DFT results

elemental silicon [Fd-3m], cadmium replacing silicon at the Shockley partial of 90° character, Burgers vector 1/6⟨112⟩, line along ⟨110⟩, glide plane (111), core structure: glide set, with the double-period reconstruction, one defect per 15.4 Å of line by r2SCAN (remark: this method missed its lab check) → binding energy to the dislocation (positive if they attract, Fermi level 0.07 eV above the valence band) 1.15 eV, binding energy to the dislocation (positive if they attract, Fermi level 0.59 eV above the valence band) 0.94 eV
aluminium nitride [P6_3mc], Al vacancy at the perfect basal screw dislocation, Burgers vector 1/3⟨11-20⟩, line along ⟨11-20⟩, core structure: shuffle set, in the middle of a six-membered ring, one defect per 12.4 Å of line by r2SCAN (remark: this method missed its lab check in Si; the core shifts or is rebuilt, so it depends on the defects' spacing) → binding energy to the dislocation (positive if they attract, Fermi level at mid-gap, charge -1 at the core and -3 in the bulk) 2.48 eV, binding energy to the dislocation (positive if they attract, charge +1) 3.40 eV, binding energy to the dislocation (positive if they attract, charge 0) 3.09 eV, binding energy to the dislocation (positive if they attract, charge -1) 3.16 eV, binding energy to the dislocation (positive if they attract, charge -2) 2.42 eV, binding energy to the dislocation (positive if they attract, charge -3) 2.23 eV
germanium [Fd-3m], hydrogen interstitial at the 90° Shockley partial, Burgers vector 1/6⟨112⟩, line along ⟨110⟩, glide plane (111), core structure: glide set, with the single-period reconstruction, one defect per 16.1 Å of line by r2SCAN (remark: this method missed its lab check in Si; the clean core has a lower form, which was corrected for) → binding energy to the dislocation (positive if they attract, Fermi level 0.02 eV above the valence band) 0.66 eV, binding energy to the dislocation (positive if they attract, Fermi level 0.25 eV above the valence band) 1.12 eV
metallic rhodium [Fm-3m], Rh-site Ge impurity at the edge dislocation (b = 1/2⟨110⟩), Burgers vector 1/2⟨110⟩, line along ⟨112⟩, glide plane (111), one defect per 9.3 Å of line by RPBE on PBEsol geometries (remark: the same calculation in r2SCAN missed its lab check in other metals) → binding energy to the dislocation (positive if they attract) 0.41 eV
aluminium arsenide [F-43m], Al-site Be in the core of the 30° Al-core Shockley partial, Burgers vector 1/6⟨112⟩, line along ⟨110⟩, glide plane (111), core structure: glide set, with its core atoms paired along the line, one defect per 16.1 Å of line by HSE06 on r2SCAN geometries (remark: the same calculation in r2SCAN missed its lab check in Si; includes the potential of a charged line, which depends on the cell) → binding energy to the dislocation (positive if they attract, Fermi level at mid-gap, charge +1 at the core and -1 in the bulk) 0.76 eV, binding energy to the dislocation (positive if they attract, charge -1) -0.11 eV
Nb [Im-3m], Ge on Nb's site at the 1/2⟨111⟩ edge dislocation, Burgers vector 1/2⟨111⟩, line along ⟨112⟩, glide plane (110), one defect per 8.0 Å of line by PBEsol (remark: the same calculation in r2SCAN missed its lab check in other metals) → binding energy to the dislocation (positive if they attract) 0.56 eV
gallium mononitride [P6_3mc], Na substituting for Ga at an a-type threading edge dislocation (TED), Burgers vector 1/3⟨11-20⟩, line along [0001], glide plane (1-100), core structure: 8 ring, one defect per 10.4 Å of line by HSE06 on r2SCAN geometries (remark: the same calculation in r2SCAN missed its lab check in Si; the clean core has a lower form, which was corrected for; the core shifts or is rebuilt, so it depends on the defects' spacing) → binding energy to the dislocation (positive if they attract, Fermi level 0.65 eV above the valence band) 3.43 eV, binding energy to the dislocation (positive if they attract, Fermi level 2.84 eV above the valence band) 2.29 eV
CdTe [F-43m], In on Cd's site at the Te core of the 30° Shockley partial, Burgers vector 1/6⟨112⟩, line along ⟨110⟩, glide plane (111), lowest core structure found, one defect per 18.5 Å of line by HSE06 on r2SCAN geometries (remark: the same calculation in r2SCAN missed its lab check in Si; includes the potential of a charged line, which depends on the cell) → binding energy to the dislocation (positive if they attract, Fermi level 0.82 eV above the valence band) 0.52 eV, binding energy to the dislocation (positive if they attract, Fermi level 1.46 eV above the valence band) 0.52 eV
SiC [P63mc], Ta on Si's site at the Si core of the Frank partial of vacancy type, 4H polytype, Burgers vector 1/4[0001], line along ⟨11-20⟩, fault plane (0001), lowest core structure found, one defect per 12.3 Å of line by dielectric-dependent r2SCAN hybrid on r2SCAN geometries (remark: the same calculation in r2SCAN missed its lab check in Si) → binding energy to the dislocation (positive if they attract, charge +1) 1.28 eV
elemental tantalum [Im-3m], mixed 1/2⟨111⟩ dislocation (character angle 71°) with an He interstitial, Burgers vector 1/2⟨111⟩, line along ⟨111⟩, glide plane (110), one defect per 8.5 Å of line by RPBE on PBEsol geometries (remark: the same calculation in r2SCAN missed its lab check) → binding energy to the dislocation (positive if they attract) 0.72 eV
gallium monophosphide [F-43m], interstitial Li at the full screw dislocation core, Burgers vector 1/2⟨110⟩, line along ⟨110⟩, core structure: glide set, reconstructed with a double period, one defect per 15.4 Å of line by dielectric-dependent r2SCAN hybrid on r2SCAN geometries (remark: the same calculation in r2SCAN missed its lab check in Si) → binding energy to the dislocation (positive if they attract, Fermi level at mid-gap, charge -1 at the core and +1 in the bulk) 0.80 eV
aluminum monophosphide [F-43m], Al-site Cd in the core of the 30° Al-core Shockley partial, Burgers vector 1/6⟨112⟩, line along ⟨110⟩, glide plane (111), core structure: glide set, with its core atoms paired along the line, one defect per 15.5 Å of line by r2SCAN (remark: this method missed its lab check in Si) → binding energy to the dislocation (positive if they attract, charge 0) 1.37 eV
indium monophosphide [F-43m], interstitial Cu at the core of the 30° Shockley partial dislocation with In core atoms, Burgers vector 1/6⟨112⟩, line along ⟨110⟩, glide plane (111), core structure: glide set, with its core atoms paired along the line, one defect per 16.7 Å of line by HSE06 on r2SCAN geometries (remark: the same calculation in r2SCAN missed its lab check in Si; includes the potential of a charged line, which depends on the cell) → binding energy to the dislocation (positive if they attract, charge +1) 0.41 eV
AlSb [F-43m], Ge on Al's site at the Al core of the 30° Shockley partial, Burgers vector 1/6⟨112⟩, line along ⟨110⟩, glide plane (111), core structure: glide set, with its core atoms paired along the line, one defect per 17.5 Å of line by HSE06 on r2SCAN geometries (remark: the same calculation in r2SCAN missed its lab check in Si; includes the potential of a charged line, which depends on the cell) → binding energy to the dislocation (positive if they attract, charge +1) 0.90 eV
carbon [Fd-3m], C interstitial at the interstitial-type Frank partial dislocation, Burgers vector 1/3⟨111⟩, line along ⟨110⟩, fault plane (111), core structure: 5/7 ring, with every atom fourfold, one defect per 10.1 Å of line by r2SCAN (remark: this method missed its lab check in Si) → binding energy to the dislocation (positive if they attract, Fermi level 0.14 eV above the valence band) 8.17 eV, binding energy to the dislocation (positive if they attract, Fermi level 3.3 eV above the valence band) 8.30 eV
zinc monoselenide [F-43m], Fe substituting for Zn at the Se core of a 30° Shockley partial, Burgers vector 1/6⟨112⟩, line along ⟨110⟩, glide plane (111), lowest core structure found, one defect per 16.0 Å of line by r2SCAN (remark: this method missed its lab check in Si) → binding energy to the dislocation (positive if they attract, charge 0) 0.15 eV, binding energy to the dislocation (positive if they attract, charge +1) 0.81 eV
Pt [Fm-3m], Ti on Pt's site at the 1/2⟨110⟩ edge dislocation, Burgers vector 1/2⟨110⟩, line along ⟨112⟩, glide plane (111), one defect per 9.6 Å of line by RPBE on PBEsol geometries (remark: the same calculation in r2SCAN missed its lab check in other metals; only the best place tried, as it's hardly bound or is repelled) → binding energy to the dislocation (positive if they attract) -0.05 eV
boron monoarsenide [F-43m], N substituting for As at the B core of a 30° Shockley partial, Burgers vector 1/6⟨112⟩, line along ⟨110⟩, glide plane (111), core structure: glide set, with its core atoms paired along the line, one defect per 13.5 Å of line by HSE06 on r2SCAN geometries (remark: the same calculation in r2SCAN missed its lab check in Si) → binding energy to the dislocation (positive if they attract, charge 0) 0.76 eV